First-principles data

Within DLPNO-CCSD(T)/CBS//B3LYP-D4 plus ωB97M-V/SMD solvation, aqueous Si–O scission in a Si(OH)2F-OSiH3 cluster used to model SiO2 (H2O as the attacking species, F⁻ as the assisting anion) (1 M etchant, 3 more waters treated explicitly, associative channel) (remark: this method missed its lab check) is found to have a Gibbs energy of the reactant complex relative to the separated reactants (25 °C) of 6.8 kJ/mol, a Gibbs energy of the first transition state relative to the separated reactants (Si-O forms, 25 °C) of 39.6 kJ/mol, a Gibbs energy of the first intermediate relative to the separated reactants (adduct, 25 °C) of 39.7 kJ/mol, a Gibbs energy of the second intermediate relative to the separated reactants (adduct, 25 °C) of 39.3 kJ/mol, a Gibbs energy of the third transition state relative to the separated reactants (Si-O breaks and H transfer, 25 °C) of 46.4 kJ/mol and a Gibbs energy of the product complex relative to the separated reactants (25 °C) of 22.3 kJ/mol. Within r2SCAN-D4/SMD//B3LYP-D4, the aqueous cleavage of the Si-O bond of SiF3-OAs(OH)2 (a cluster model of arsenic-doped oxide) by HF2⁻ (3 further explicit waters, etchant at 1 mol/L, associative path) (remark: this method missed its lab check) is found to have a Gibbs energy of the reactant complex relative to the separated reactants (25 °C) of 11.2 kJ/mol, a Gibbs energy of the first transition state relative to the separated reactants (Si-O forms and H transfer, 25 °C) of 12.5 kJ/mol, a Gibbs energy of the first intermediate relative to the separated reactants (adduct, 25 °C) of -2.1 kJ/mol, a Gibbs energy of the second transition state relative to the separated reactants (Si-F forms and H transfer, 25 °C) of 17.1 kJ/mol, a Gibbs energy of the second intermediate relative to the separated reactants (adduct, 25 °C) of -25.6 kJ/mol and a Gibbs energy of the third transition state relative to the separated reactants (Si-O breaks, 25 °C) of -6.2 kJ/mol. aqueous acid attack by H3O⁺ on cluster-modeled GaN (Ga(OH)2(H2O)-NH2) with hydrolytic Ga-N bond rupture (hydrolytic pathway, 1 M etchant, 3 added explicit waters) was studied in LC-ωPBE-D3(BJ)/SMD//B3LYP-D4 (remark: this method missed its lab check; includes the metal's uptake of water; the metal may hold too few waters), where its Gibbs energy of the reactant complex relative to the separated reactants (25 °C) equals 2.3 kJ/mol, its Gibbs energy of the transition state relative to the separated reactants (Ga-N breaks and H transfer, 25 °C) equals 48.1 kJ/mol and its Gibbs energy of the product complex relative to the separated reactants (25 °C) equals -2.0 kJ/mol. the aqueous cleavage of the Si-O bond of Si(OH)3-OSiH3 (a cluster model of SiO2) by water (helped by NH4⁺) (1 M etchant, 3 more waters treated explicitly, associative channel) was studied in ωB97M-V/SMD//B3LYP-D4 (remark: this method missed its lab check), where its Gibbs energy of the reactant complex relative to the separated reactants (25 °C) equals 18.6 kJ/mol, its Gibbs energy of the first intermediate relative to the separated reactants (adduct, 25 °C) equals 86.5 kJ/mol, its Gibbs energy of the second intermediate relative to the separated reactants (adduct, 25 °C) equals 80.5 kJ/mol and its Gibbs energy of the product complex relative to the separated reactants (25 °C) equals 35.4 kJ/mol. the aqueous cleavage of the Si-Si bond of SiH2(OH)-SiH2PH2 (a cluster model of phosphorus-doped silicon) by HF2⁻ (1 M etchant, 3 more waters treated explicitly, associative channel) was studied in PBE0-D3(BJ)/SMD//B3LYP-D4 (remark: this method missed its lab check), where its Gibbs energy of the reactant complex relative to the separated reactants (25 °C) equals 20.1 kJ/mol, its Gibbs energy of the first transition state relative to the separated reactants (Si-F forms and 2 H transfers, 25 °C) equals 60.4 kJ/mol, its Gibbs energy of the first intermediate relative to the separated reactants (adduct, 25 °C) equals 38.6 kJ/mol, its Gibbs energy of the second transition state relative to the separated reactants (Si-Si breaks and H transfer, 25 °C) equals 68.6 kJ/mol, its Gibbs energy of the second intermediate relative to the separated reactants (with the bond broken and a new group on the center, 25 °C) equals 53.7 kJ/mol and its Gibbs energy of the product complex relative to the separated reactants (25 °C) equals -76.6 kJ/mol. the wet-etch step in which HF in water breaks the Si-Ge bond of the SiGe cluster model Si(GeH3)3-GeH3 (1 M etchant, 3 more waters treated explicitly, associative channel) was studied in ωB97M-V/C-PCM//B3LYP-D4 (remark: this method missed its lab check), where its Gibbs energy of the reactant complex relative to the separated reactants (25 °C) equals 42.3 kJ/mol, its Gibbs energy of the first transition state relative to the separated reactants (Si-F forms and 2 H transfers, 25 °C) equals 127.1 kJ/mol, its Gibbs energy of the first intermediate relative to the separated reactants (adduct, 25 °C) equals 107.9 kJ/mol, its Gibbs energy of the second intermediate relative to the separated reactants (with the bond broken and a new group on the center, 25 °C) equals 122.1 kJ/mol, its Gibbs energy of the third transition state relative to the separated reactants (2 H transfers, 25 °C) equals 132.5 kJ/mol and its Gibbs energy of the product complex relative to the separated reactants (25 °C) equals -8.9 kJ/mol. Within ωB97M-V/SMD//B3LYP-D4, the aqueous cleavage of the Si-H bond of Si(OSiH3)3-H (a cluster model of silicon's native oxide) by water (helped by ethylenediamine) (1 M etchant, 3 more waters treated explicitly, associative channel) (remark: this method missed its lab check) is found to have a Gibbs energy of the reactant complex relative to the separated reactants (25 °C) of 29.1 kJ/mol, a Gibbs energy of the first transition state relative to the separated reactants (Si-O forms and H transfer, 25 °C) of 54.3 kJ/mol, a Gibbs energy of the intermediate relative to the separated reactants (adduct, 25 °C) of 28.4 kJ/mol, a Gibbs energy of the second transition state relative to the separated reactants (Si-H breaks and 2 H transfers, 25 °C) of 68.0 kJ/mol and a Gibbs energy of the product complex relative to the separated reactants (25 °C) of -76.0 kJ/mol. the aqueous cleavage of the Si-H bond of Si(SiH3)(NH2)(OH)-H (a cluster model of silicon with nitrogen) by HF (1 M etchant, 3 more waters treated explicitly, associative channel) was studied in ωB97M-V/SMD//B3LYP-D4 (remark: this method missed its lab check), where its Gibbs energy of the reactant complex relative to the separated reactants (25 °C) equals 9.7 kJ/mol, its Gibbs energy of the first transition state relative to the separated reactants (Si-F forms and Si-O forms, 25 °C) equals 45.2 kJ/mol, its Gibbs energy of the intermediate relative to the separated reactants (adduct, 25 °C) equals 4.7 kJ/mol, its Gibbs energy of the second transition state relative to the separated reactants (Si-H breaks and 3 H transfers, 25 °C) equals 56.8 kJ/mol and its Gibbs energy of the product complex relative to the separated reactants (25 °C) equals -125.7 kJ/mol. Within r2SCAN-D4/SMD//B3LYP-D4, the aqueous cleavage of the Si-N bond of Si(OH)3-NH2 (a cluster model of silicon nitride) by water (helped by acetic acid) (3 further explicit waters, etchant at 1 mol/L, associative path) (remark: this method missed its lab check) is found to have a Gibbs energy of the reactant complex relative to the separated reactants (25 °C) of -7.5 kJ/mol, a Gibbs energy of the first transition state relative to the separated reactants (Si-O forms and H transfer, 25 °C) of 6.7 kJ/mol, a Gibbs energy of the intermediate relative to the separated reactants (adduct, 25 °C) of -18.9 kJ/mol, a Gibbs energy of the second transition state relative to the separated reactants (Si-N breaks, 25 °C) of -4.3 kJ/mol and a Gibbs energy of the product complex relative to the separated reactants (25 °C) of -68.5 kJ/mol. Within r2SCAN-D4/SMD//B3LYP-D4, aqueous acid attack by H3O⁺ on cluster-modeled In2O3 (In(OH)2(H2O)-OIn(OH)2(H2O)) with hydrolytic In-O bond rupture (hydrolytic pathway, 1 M etchant, 3 added explicit waters) (remark: this method missed its lab check; includes the metal's uptake of water; the metal may hold too few waters; forms with a further bridge, which can be much lower, were left out) is found to have a Gibbs energy of the reactant complex relative to the separated reactants (25 °C) of -85.0 kJ/mol, a Gibbs energy of the transition state relative to the separated reactants (In-O breaks, 25 °C) of -37.3 kJ/mol and a Gibbs energy of the product complex relative to the separated reactants (25 °C) of -55.3 kJ/mol. Within PBE0-D3(BJ)/SMD//B3LYP-D4, the aqueous cleavage of the Al-O bond of Al(OH)2(H2O)-OSi(OH)3 (a cluster model of a silicate of Al) by HF2⁻ with NH4⁺ (extra explicit H2O: 3, etchant: 1 mol/L, preassociated, pathway: metal binds incoming ligand first) (remark: this method missed its lab check; includes the metal's uptake of water; the metal may hold too few waters; forms with a further bridge, which can be much lower, were left out) is found to have a Gibbs energy of the reactant complex relative to the separated reactants (25 °C) of -30.0 kJ/mol, a Gibbs energy of the first transition state relative to the separated reactants (Al-F forms and H transfer, 25 °C) of -1.2 kJ/mol, a Gibbs energy of the first intermediate relative to the separated reactants (with the bond whole and a new group other than water on the metal, 25 °C) of -56.8 kJ/mol, a Gibbs energy of the second transition state relative to the separated reactants (Al-F forms, 25 °C) of -28.7 kJ/mol, a Gibbs energy of the second intermediate relative to the separated reactants (with the bond whole and a new group other than water on the metal, 25 °C) of -91.6 kJ/mol and a Gibbs energy of the third transition state relative to the separated reactants (H transfer, 25 °C) of -31.5 kJ/mol. Si–C scission (cluster: Si(OSiH3)(OH)2-CH3, model for: low-k SiCOH, etchant: aq. F⁻) (1 M etchant, 3 more waters treated explicitly, associative channel) was studied in r2SCAN-D4/SMD//B3LYP-D4 (remark: this method missed its lab check), where its Gibbs energy of the reactant complex relative to the separated reactants (25 °C) equals 10.0 kJ/mol, its Gibbs energy of the first transition state relative to the separated reactants (Si-F forms, 25 °C) equals 54.1 kJ/mol, its Gibbs energy of the intermediate relative to the separated reactants (adduct, 25 °C) equals 39.0 kJ/mol, its Gibbs energy of the second transition state relative to the separated reactants (Si-C breaks and H transfer, 25 °C) equals 151.3 kJ/mol and its Gibbs energy of the product complex relative to the separated reactants (25 °C) equals -73.8 kJ/mol. Within LC-ωPBE-D3(BJ)/SMD//B3LYP-D4, the wet-etch step in which HCl in water breaks the In-O bond of the In2O3 cluster model In(OH)2(H2O)-OIn(OH)2(H2O) (extra explicit H2O: 3, etchant: 1 mol/L, preassociated, pathway: metal binds incoming ligand first) (remark: this method missed its lab check; includes the metal's uptake of water; the metal may hold too few waters; forms with a further bridge, which can be much lower, were left out) is found to have a Gibbs energy of the reactant complex relative to the separated reactants (25 °C) of -75.2 kJ/mol, a Gibbs energy of the first transition state relative to the separated reactants (In-Cl forms, 25 °C) of -61.4 kJ/mol, a Gibbs energy of the intermediate relative to the separated reactants (with the bond whole and a new group other than water on the metal, 25 °C) of -100.9 kJ/mol, a Gibbs energy of the second transition state relative to the separated reactants (In-O breaks and H transfer, 25 °C) of -69.7 kJ/mol and a Gibbs energy of the product complex relative to the separated reactants (25 °C) of -80.4 kJ/mol. Within LC-ωPBE-D3(BJ)/SMD//B3LYP-D4, F⁻-induced Si–H bond scission in the SiGe model cluster Si(GeH3)3–H in water (1 M etchant, 3 more waters treated explicitly, associative channel) (remark: this method missed its lab check) is found to have a Gibbs energy of the reactant complex relative to the separated reactants (25 °C) of 30.9 kJ/mol, a Gibbs energy of the first transition state relative to the separated reactants (Si-F forms, 25 °C) of 78.6 kJ/mol, a Gibbs energy of the intermediate relative to the separated reactants (adduct, 25 °C) of 67.4 kJ/mol, a Gibbs energy of the second transition state relative to the separated reactants (Si-H breaks and H transfer, 25 °C) of 134.0 kJ/mol and a Gibbs energy of the product complex relative to the separated reactants (25 °C) of 15.9 kJ/mol. the wet-etch step in which HF in water breaks the Ga-O bond of the Ga2O3 cluster model GaF2(H2O)-OGa(OH)2(H2O) (3 extra explicit H2O, [etchant] = 1 M, incoming ligand coordinates to the metal first) was studied in ωB97M-V/SMD//B3LYP-D4 (remark: this method missed its lab check; includes the metal's uptake of water; the metal may hold too few waters; forms with a further bridge, which can be much lower, were left out), where its Gibbs energy of the reactant complex relative to the separated reactants (25 °C) equals -10.0 kJ/mol, its Gibbs energy of the first transition state relative to the separated reactants (Ga-F forms and H transfer, 25 °C) equals -5.2 kJ/mol, its Gibbs energy of the intermediate relative to the separated reactants (with the bond whole and a new group other than water on the metal, 25 °C) equals -26.3 kJ/mol, its Gibbs energy of the second transition state relative to the separated reactants (Ga-O breaks, 25 °C) equals -5.7 kJ/mol and its Gibbs energy of the product complex relative to the separated reactants (25 °C) equals -21.6 kJ/mol. Within PBE0-D3(BJ)/SMD//B3LYP-D4, the aqueous cleavage of the B-N bond of B(NH2)(OH)-NHB(NH2)2 (a cluster model of boron nitride) by OH⁻ (3 further explicit waters, etchant at 1 mol/L, associative path) (remark: this method missed its lab check) is found to have a Gibbs energy of the reactant complex relative to the separated reactants (25 °C) of 21.3 kJ/mol, a Gibbs energy of the first transition state relative to the separated reactants (B-O forms, 25 °C) of 85.0 kJ/mol, a Gibbs energy of the first intermediate relative to the separated reactants (adduct, 25 °C) of 43.6 kJ/mol, a Gibbs energy of the second transition state relative to the separated reactants (H transfer, 25 °C) of 58.4 kJ/mol, a Gibbs energy of the second intermediate relative to the separated reactants (adduct, 25 °C) of 50.4 kJ/mol and a Gibbs energy of the third transition state relative to the separated reactants (B-N breaks, 25 °C) of 55.2 kJ/mol. Within PBE0-D3(BJ)/SMD//B3LYP-D4, the aqueous cleavage of the Ge-Sn bond of GeF3-SnH3 (a cluster model of GeSn) by OH⁻ (3 further explicit waters, etchant at 1 mol/L, associative path) (remark: this method missed its lab check) is found to have a Gibbs energy of the reactant complex relative to the separated reactants (25 °C) of 36.2 kJ/mol, a Gibbs energy of the first intermediate relative to the separated reactants (adduct, 25 °C) of -46.9 kJ/mol, a Gibbs energy of the second transition state relative to the separated reactants (Ge-O forms and Ge-Sn breaks, 25 °C) of 53.4 kJ/mol, a Gibbs energy of the second intermediate relative to the separated reactants (with the bond broken and a new group on the center, 25 °C) of 37.8 kJ/mol, a Gibbs energy of the third transition state relative to the separated reactants (H transfer, 25 °C) of 41.3 kJ/mol and a Gibbs energy of the third intermediate relative to the separated reactants (with the bond broken and a new group on the center, 25 °C) of 41.2 kJ/mol. Within PBE0-D3(BJ)/SMD//B3LYP-D4, the aqueous cleavage of the Si-N bond of Si(OH)2-NH in the ring Si(OH)2NH(SiH2NH)2 (a cluster model of silicon nitride) by F⁻ (1 M etchant, 3 more waters treated explicitly, associative channel) (remark: this method missed its lab check) is found to have a Gibbs energy of the reactant complex relative to the separated reactants (25 °C) of 19.6 kJ/mol, a Gibbs energy of the first transition state relative to the separated reactants (Si-F forms, 25 °C) of 54.0 kJ/mol, a Gibbs energy of the first intermediate relative to the separated reactants (adduct, 25 °C) of 50.3 kJ/mol, a Gibbs energy of the second transition state relative to the separated reactants (H transfer, 25 °C) of 64.0 kJ/mol, a Gibbs energy of the second intermediate relative to the separated reactants (adduct, 25 °C) of 60.2 kJ/mol and a Gibbs energy of the product complex relative to the separated reactants (25 °C) of -11.0 kJ/mol. Within PBE0-D3(BJ)/SMD//B3LYP-D4, Si-Si bond cleavage in Si(OH)3-SiH3 (a cluster model of silicon) by HF in aqueous solution (1 further explicit water, etchant at 1 mol/L, associative path) (remark: this method missed its lab check) is found to have a Gibbs energy of the reactant complex relative to the separated reactants (25 °C) of 15.3 kJ/mol, a Gibbs energy of the first transition state relative to the separated reactants (Si-F forms and 2 H transfers, 25 °C) of 79.6 kJ/mol, a Gibbs energy of the intermediate relative to the separated reactants (adduct, 25 °C) of 21.8 kJ/mol, a Gibbs energy of the second transition state relative to the separated reactants (Si-Si breaks and H transfer, 25 °C) of 99.6 kJ/mol and a Gibbs energy of the product complex relative to the separated reactants (25 °C) of -95.8 kJ/mol. hydrolysis of the Si-O bond in SiF3-OB(OH)2 (a borosilicate glass cluster model) by water in aqueous solution (extra explicit H2O: 3, medium: pure water, mechanism: associative) was studied in ωB97M-V/SMD//B3LYP-D4 (remark: this method missed its lab check), where its Gibbs energy of the reactant complex relative to the separated reactants (25 °C) equals 12.0 kJ/mol, its Gibbs energy of the first transition state relative to the separated reactants (Si-O forms, 25 °C) equals 28.6 kJ/mol, its Gibbs energy of the first intermediate relative to the separated reactants (adduct, 25 °C) equals 6.8 kJ/mol, its Gibbs energy of the second intermediate relative to the separated reactants (adduct, 25 °C) equals 3.7 kJ/mol, its Gibbs energy of the third transition state relative to the separated reactants (H transfer, 25 °C) equals 20.0 kJ/mol and its Gibbs energy of the third intermediate relative to the separated reactants (adduct, 25 °C) equals 16.4 kJ/mol. Within DLPNO-CCSD(T)/CBS//B3LYP-D4 plus ωB97M-V/SMD solvation, the aqueous cleavage of the Si-Sb bond of SiH2(OH)-SbH2 (a cluster model of antimony-doped silicon) by OH⁻ (1 M etchant, 3 more waters treated explicitly, associative channel) (remark: this method missed its lab check) is found to have a Gibbs energy of the reactant complex relative to the separated reactants (25 °C) of -15.8 kJ/mol, a Gibbs energy of the first transition state relative to the separated reactants (Si-O forms, 25 °C) of 45.2 kJ/mol, a Gibbs energy of the first intermediate relative to the separated reactants (adduct, 25 °C) of -4.7 kJ/mol, a Gibbs energy of the second intermediate relative to the separated reactants (with the bond broken and a new group on the center, 25 °C) of -53.4 kJ/mol, a Gibbs energy of the third transition state relative to the separated reactants (H transfer, 25 °C) of -18.0 kJ/mol and a Gibbs energy of the product complex relative to the separated reactants (25 °C) of -77.5 kJ/mol. H3PO4-induced Si–N bond breaking in water at the SiF-NH vertex of a Si4(NH)6 cage that represents silicon nitride and carries H at its remaining vertices (1 M etchant, 3 more waters treated explicitly, associative channel) was studied in r2SCAN-D4/SMD//B3LYP-D4 (remark: this method missed its lab check), where its Gibbs energy of the reactant complex relative to the separated reactants (25 °C) equals -2.2 kJ/mol, its Gibbs energy of the first transition state relative to the separated reactants (Si-O forms, 25 °C) equals 22.0 kJ/mol, its Gibbs energy of the first intermediate relative to the separated reactants (adduct, 25 °C) equals -24.3 kJ/mol, its Gibbs energy of the second intermediate relative to the separated reactants (adduct, 25 °C) equals -30.1 kJ/mol and its Gibbs energy of the product complex relative to the separated reactants (25 °C) equals -137.5 kJ/mol. Within ωB97M-V/C-PCM//B3LYP-D4, bond-breaking attack by aqueous F⁻, with NH4⁺ present, on the Si–O bond of the low-k SiOCH model cluster Si(CH3)3–OSiH3 (explicit solvation by 3 extra waters, 1 molar etchant in preassociated form, associative channel) (remark: this method missed its lab check) is found to have a Gibbs energy of the reactant complex relative to the separated reactants (25 °C) of 39.0 kJ/mol, a Gibbs energy of the first transition state relative to the separated reactants (Si-F forms, 25 °C) of 83.1 kJ/mol, a Gibbs energy of the intermediate relative to the separated reactants (adduct, 25 °C) of 76.5 kJ/mol, a Gibbs energy of the second transition state relative to the separated reactants (Si-O breaks, 25 °C) of 79.5 kJ/mol and a Gibbs energy of the product complex relative to the separated reactants (25 °C) of 51.5 kJ/mol. Within ωB97M-V/C-PCM//B3LYP-D4, the aqueous oxidation of the Ge-Si bond of Ge(GeH3)2(OH)-SiH3 (a cluster model of SiGe) by HO2⁻ (3 further explicit waters, etchant at 1 mol/L, multistep oxidation) (remark: this method missed its lab check) is found to have a Gibbs energy of the reactant complex relative to the separated reactants (25 °C) of 6.7 kJ/mol, a Gibbs energy of the first transition state relative to the separated reactants (Si-O forms, 25 °C) of 27.3 kJ/mol, a Gibbs energy of the first intermediate relative to the separated reactants (with the bond whole, 25 °C) of -1.9 kJ/mol, a Gibbs energy of the second intermediate relative to the separated reactants (with the bond broken and nothing in its place, 25 °C) of -25.9 kJ/mol, a Gibbs energy of the third transition state relative to the separated reactants (Ge-O forms and O-O breaks, 25 °C) of 4.7 kJ/mol and a Gibbs energy of the product complex relative to the separated reactants (25 °C) of -449.9 kJ/mol. aqueous-phase Si–N bond scission by HF + H3O⁺ in the SiCN model cluster Si(CH2SiH3)(OH)2-NHSiH3 (explicit solvation by 3 extra waters, 1 molar etchant in preassociated form, associative channel) was studied in LC-ωPBE-D3(BJ)/SMD//B3LYP-D4 (remark: this method missed its lab check), where its Gibbs energy of the reactant complex relative to the separated reactants (25 °C) equals 17.9 kJ/mol, its Gibbs energy of the first transition state relative to the separated reactants (Si-F forms, 25 °C) equals 27.0 kJ/mol, its Gibbs energy of the intermediate relative to the separated reactants (adduct, 25 °C) equals -8.3 kJ/mol, its Gibbs energy of the second transition state relative to the separated reactants (Si-N breaks, 25 °C) equals 3.1 kJ/mol and its Gibbs energy of the product complex relative to the separated reactants (25 °C) equals -63.7 kJ/mol. Within ωB97M-V/SMD//B3LYP-D4, the aqueous cleavage of the Si-Si bond of Si(AsH2)(SiH3)(OH)-SiH3 (a cluster model of silicon with arsenic) by water (direct mechanism in pure water, no adduct, 3 extra explicit H2O) (remark: this method missed its lab check) is found to have a Gibbs energy of the reactant complex relative to the separated reactants (25 °C) of 14.2 kJ/mol, a Gibbs energy of the first transition state relative to the separated reactants (Si-O forms, Si-Si breaks and H transfer, 25 °C) of 109.0 kJ/mol, a Gibbs energy of the intermediate relative to the separated reactants (with the bond broken and a new group on the center, 25 °C) of 94.4 kJ/mol and a Gibbs energy of the product complex relative to the separated reactants (25 °C) of -79.9 kJ/mol. Within ωB97M-V/C-PCM//B3LYP-D4, the oxidation of the Si–Si bond in the silicon cluster model Si(OH)3-SiH3 by HO2⁻ in aqueous solution (3 extra explicit H2O, [etchant] = 1 M, multistep oxidation pathway) (remark: this method missed its lab check) is found to have a Gibbs energy of the reactant complex relative to the separated reactants (25 °C) of -17.3 kJ/mol, a Gibbs energy of the first transition state relative to the separated reactants (Si-O forms, 25 °C) of 9.6 kJ/mol, a Gibbs energy of the intermediate relative to the separated reactants (adduct, 25 °C) of -5.2 kJ/mol, a Gibbs energy of the second transition state relative to the separated reactants (Si-O forms, Si-Si breaks, O-O breaks and H transfer, 25 °C) of 10.0 kJ/mol and a Gibbs energy of the product complex relative to the separated reactants (25 °C) of -567.3 kJ/mol. Within ωB97M-V/C-PCM//B3LYP-D4, the aqueous cleavage of the Si-C bond of Si(OH)3-CH2Cl (a cluster model of a low-k film, as made or after a plasma) by HF2⁻ (1 M etchant, 3 more waters treated explicitly, associative channel) (remark: this method missed its lab check) is found to have a Gibbs energy of the reactant complex relative to the separated reactants (25 °C) of 5.0 kJ/mol, a Gibbs energy of the first transition state relative to the separated reactants (Si-F forms and H transfer, 25 °C) of 53.2 kJ/mol, a Gibbs energy of the intermediate relative to the separated reactants (adduct, 25 °C) of 32.4 kJ/mol, a Gibbs energy of the second transition state relative to the separated reactants (Si-C breaks and 3 H transfers, 25 °C) of 123.3 kJ/mol and a Gibbs energy of the product complex relative to the separated reactants (25 °C) of -92.8 kJ/mol. Within PBE0-D3(BJ)/SMD//B3LYP-D4, the aqueous oxidation of the Si-H bond of Si(OSiH3)3-H (a cluster model of silicon's native oxide) by HO2⁻ (3 further explicit waters, etchant at 1 mol/L, multistep oxidation) (remark: this method missed its lab check) is found to have a Gibbs energy of the reactant complex relative to the separated reactants (25 °C) of 29.6 kJ/mol, a Gibbs energy of the first transition state relative to the separated reactants (Si-O forms, 25 °C) of 40.7 kJ/mol, a Gibbs energy of the intermediate relative to the separated reactants (adduct, 25 °C) of 6.6 kJ/mol, a Gibbs energy of the second transition state relative to the separated reactants (H-O forms, Si-H breaks, O-O breaks and H transfer, 25 °C) of 50.6 kJ/mol and a Gibbs energy of the product complex relative to the separated reactants (25 °C) of -455.4 kJ/mol. Within PBE0-D3(BJ)/SMD//B3LYP-D4, Si-N bond scission by aqueous H2SO4 in Si(NHSiH3)2(OH)-NHSiH3 (a model cluster for Si3N4) (explicit solvation by 3 extra waters, 1 molar etchant in preassociated form, associative channel) (remark: this method missed its lab check) is found to have a Gibbs energy of the reactant complex relative to the separated reactants (25 °C) of -2.5 kJ/mol, a Gibbs energy of the first transition state relative to the separated reactants (Si-O forms, 25 °C) of 25.1 kJ/mol, a Gibbs energy of the first intermediate relative to the separated reactants (adduct, 25 °C) of 9.6 kJ/mol, a Gibbs energy of the second intermediate relative to the separated reactants (adduct, 25 °C) of 9.1 kJ/mol, a Gibbs energy of the second transition state relative to the separated reactants (H transfer, 25 °C) of 8.2 kJ/mol and a Gibbs energy of the third intermediate relative to the separated reactants (adduct, 25 °C) of -9.2 kJ/mol. the reaction of the F⁻ anion with Ge(OH)3–SnH3 (model compound for GeSn) that cleaves the Ge–Sn linkage in water (1 M etchant, 3 more waters treated explicitly, associative channel) was studied in r2SCAN-D4/SMD//B3LYP-D4 (remark: this method missed its lab check), where its Gibbs energy of the reactant complex relative to the separated reactants (25 °C) equals 20.6 kJ/mol, its Gibbs energy of the first transition state relative to the separated reactants (Ge-F forms, 25 °C) equals 39.1 kJ/mol, its Gibbs energy of the first intermediate relative to the separated reactants (adduct, 25 °C) equals 30.9 kJ/mol, its Gibbs energy of the second transition state relative to the separated reactants (Ge-Sn breaks, 25 °C) equals 85.4 kJ/mol, its Gibbs energy of the second intermediate relative to the separated reactants (with the bond broken and a new group on the center, 25 °C) equals 77.9 kJ/mol and its Gibbs energy of the third transition state relative to the separated reactants (Ge-O forms, 25 °C) equals 86.6 kJ/mol. the aqueous cleavage of the In-O bond of In(OH)2(H2O)-OZn(OH)(H2O)2 (a cluster model of an oxide of In, Ga, Zn or Sn, such as IGZO or ITO) by F⁻ (3 extra explicit H2O, [etchant] = 1 M, incoming ligand coordinates to the metal first) was studied in ωB97M-V/C-PCM//B3LYP-D4 (remark: this method missed its lab check; includes the metal's uptake of water; the metal may hold too few waters; forms with a further bridge, which can be much lower, were left out), where its Gibbs energy of the reactant complex relative to the separated reactants (25 °C) equals -21.9 kJ/mol, its Gibbs energy of the first transition state relative to the separated reactants (In-F forms, 25 °C) equals 3.6 kJ/mol, its Gibbs energy of the intermediate relative to the separated reactants (with the bond whole and a new group other than water on the metal, 25 °C) equals -30.0 kJ/mol, its Gibbs energy of the second transition state relative to the separated reactants (In-O breaks, 25 °C) equals 7.5 kJ/mol and its Gibbs energy of the product complex relative to the separated reactants (25 °C) equals -12.1 kJ/mol.